When PdPt3 (space group Cmmm, orthorhombic) is calculated with r²SCAN, the states at the Fermi level per eV per atom of its element (Pd 4d) is 1.64 and the states at the Fermi level per eV per atom of its element (Pt 5d) is 1.64.